With HSE06, we obtain for La2Lu2SiGeO (P4/mmm) (superlattice with a 2 + 2 repeat) an average volume per atom of 23 Å³ per atom.

Calculations on ZrTiMn2Co2Ga2 (P-4m2) (superlattice with a 1 + 1 repeat) with PBEsol yield an average volume per atom of 13 Å³ per atom.

With PBEsol, we obtain for Ti6WIr5 (Cmmm) an average volume per atom of 15 Å³ per atom.

Calculations on V6PdPt (Pm-3) (superlattice with a 1 + 1 repeat) with HSE06 yield an average volume per atom of 13 Å³ per atom.

With PBEsol, we obtain for TiRhCu2Ni2 (Imm2) (1 + 1 superlattice) an average volume per atom of 12 Å³ per atom.

Calculations on Sc4AuCuAgCd (R3m) (superlattice with a 1 + 1 repeat) with optPBE-vdW yield an average volume per atom of 20 Å³ per atom.

With PBEsol, we obtain for NaLiTi2S4 (P2_1/m) (superlattice with a 2 + 2 repeat) an average volume per atom of 17 Å³ per atom.

Calculations on AuAlZn (P4/nmm) (superlattice with a 3 + 3 repeat) with optPBE-vdW yield an average volume per atom of 19 Å³ per atom.

Calculations on ordered Mo0.5W0.5Ge2 (Cmmm) (superlattice with a 1 + 1 repeat) with r2SCAN-L yield an average volume per atom of 15 Å³ per atom.

Calculations on NbMoB4 (P6/mmm) (1 + 1 superlattice) with r2SCAN yield an average volume per atom of 9 Å³ per atom.

Calculations on YHf2N3 (P-3m1) with PET-OMat-S (machine-learned potential) yield an average volume per atom of 12 Å³ per atom.

With PET-OMat-S (machine-learned potential), we obtain for Ba2Sr2Pt2AuZn (P3m1) (4 + 4 superlattice) an average volume per atom of 37 Å³ per atom.